When Ag2 Cu1 In1 S4 [#39] is calculated with GGA-PBEsol, the E_f is -0.22 eV atom⁻¹.

We ran HSE on Ag1 Cu1 Ga4 Pt2 [#6] and found that its E_f is -0.41 eV atom⁻¹.

When C₄₂H₂₄N₁₆S₂ [#2] is calculated with optB86b-vdW (remark: doubtful: it includes the strain energy of another functional's geometry), the E_f is 0.14 eV atom⁻¹.

We ran GGA-PBEsol on Hg2 S1 Se2 Te1 Zn2 [#38] and found that its E_f is -0.36 eV atom⁻¹.

When Cd1 Hg2 S1 Se2 [#44] is calculated with MACE-MPA-0 (machine-learned potential), the E_f is -0.34 eV atom⁻¹.

We ran PET-OMat-S (machine-learned potential) on Al2 Pt1 Ti1 [#123] and found that its E_f is -0.69 eV atom⁻¹.

We ran PET-OMat-S (machine-learned potential) on Ga3 In1 La4 Zn4 [#6] and found that its E_f is -0.53 eV atom⁻¹.

When K1 Lu1 Te2 [#166] is calculated with GGA-PBEsol, the E_f is -1.32 eV atom⁻¹.

We ran GGA-PBEsol on Ag5 Pd4 [#12] and found that its E_f is -0.04 eV atom⁻¹.

When Al1 Co1 Ru1 Ti1 [#47] is calculated with PET-OMat-S (machine-learned potential), the E_f is -0.68 eV atom⁻¹.

We ran SevenNet-0 (machine-learned potential) on Co1 Cu1 Ni1 W1 [#47] (remark: doubtful: it relaxed to a cell whose proportions differ from the given one's by over 8%) and found that its E_f is 0.06 eV atom⁻¹.

When Hg3 Mg1 S1 Se3 [#156] is calculated with PET-OMat-S (machine-learned potential), the E_f is -0.43 eV atom⁻¹.

We ran MS1 on C6 Co1 Cu3 N6 [#162] (remark: doubtful: it includes the strain energy of another functional's geometry) and found that its E_f is 0.32 eV atom⁻¹.

We ran SOGGA on Au1 Co2 In1 Sn4 [#164] (remark: doubtful: it includes the strain energy of another functional's geometry) and found that its E_f is -0.14 eV atom⁻¹.

When As1 Ca4 N2 P1 Zn2 [#6] is calculated with PBEsol+D3(BJ) (remark: doubtful: it includes the strain energy of another functional's geometry), the E_f is -1.08 eV atom⁻¹.

We ran GGA-PBEsol on Co6Ag [C2/m] and found that its E_f is 0.19 eV atom⁻¹.